First-principles data

orthorhombic FeTa₂Se₅ (space group Cmcm, orthorhombic) by r2SCAN+rVV10 → nearest neighbours (Fe–Se) 2.36 Å, nearest neighbours (Ta–Se) 2.58 Å
orthorhombic YFeGe₃ (space group Cmmm, orthorhombic) by r2SCAN meta-GGA → nearest neighbours (Fe–Ge) 2.32 Å, nearest neighbours (Y–Ge) 3.10 Å
monoclinic KMnInCl₄ (space group P2₁/m, monoclinic) by r2SCAN+U+rVV10 → nearest neighbours (Mn–Cl) 2.34 Å, nearest neighbours (In–Cl) 3.07 Å, nearest neighbours (K–Cl) 3.12 Å
cubic Y₁₂Cu₆Al (space group Im3̄, cubic) by r2SCAN meta-GGA → nearest neighbours (Cu–Cu) 2.43 Å, nearest neighbours (Y–Cu) 2.73 Å, nearest neighbours (Y–Al) 3.47 Å
rhombohedral MnAl₂TiO₆ (space group R3, rhombohedral) by r2SCAN+U → nearest neighbours (Al–O) 1.85 Å, nearest neighbours (Ti–O) 1.92 Å, nearest neighbours (Mn–O) 2.06 Å
monoclinic SrPt₂Sn₂ (space group P2₁/m, monoclinic) by r2SCAN meta-GGA → nearest neighbours (Pt–Sn) 2.67 Å, nearest neighbours (Sr–Pt) 3.15 Å
orthorhombic Y₂Ir₃Al₅ (space group Cmc2₁, orthorhombic) by r2SCAN meta-GGA → nearest neighbours (Ir–Al) 2.51 Å, nearest neighbours (Y–Ir) 2.73 Å
rhombohedral VBr₂ (space group R3̄m, rhombohedral) by r2SCAN+U+rVV10 → nearest neighbours (V–Br) 2.65 Å
trigonal BaLaPd₂Ga₂ (space group P3̄m1, trigonal) by r2SCAN meta-GGA → nearest neighbours (Pd–Ga) 2.59 Å, nearest neighbours (La–Pd) 3.19 Å, nearest neighbours (Ba–Ga) 3.51 Å
monoclinic Rb₂KNpCl₆ (space group P2₁/c, monoclinic) by r2SCAN+U → nearest neighbours (Np–Cl) 2.75 Å, nearest neighbours (K–Cl) 3.07 Å, nearest neighbours (Rb–Cl) 3.29 Å
tetragonal Fe₂Rh (space group P4/mmm, tetragonal) by r2SCAN meta-GGA → nearest neighbours (Fe–Fe) 2.50 Å, nearest neighbours (Fe–Rh) 2.57 Å
tetragonal Fe₂PtAl₃ (space group P4/mmm, tetragonal) by r2SCAN meta-GGA → nearest neighbours (Fe–Al) 2.51 Å, nearest neighbours (Pt–Al) 2.65 Å
C20H28NiS6 (space group P-1) by r2SCAN+rVV10 → nearest neighbours (C–H) 1.09 Å, nearest neighbours (C–C) 1.38 Å, nearest neighbours (C–S) 1.69 Å, nearest neighbours (Ni–S) 2.12 Å
LaAg2Zn3 (space group P6/mmm) by r2SCAN meta-GGA → nearest neighbours (Ag–Zn) 2.73 Å, nearest neighbours (Zn–Zn) 2.73 Å, nearest neighbours (La–Ag) 3.15 Å
monoclinic Li₃Co₃CrO₈ (space group C2/m, monoclinic) by r2SCAN+U → nearest neighbours (Co–O) 1.89 Å, nearest neighbours (Cr–O) 1.90 Å, nearest neighbours (Li–O) 2.07 Å
trigonal K₃Mg₂CdF₉ (space group P3̄m1, trigonal) by r2SCAN meta-GGA → nearest neighbours (Mg–F) 1.97 Å, nearest neighbours (Cd–F) 2.19 Å, nearest neighbours (K–F) 2.87 Å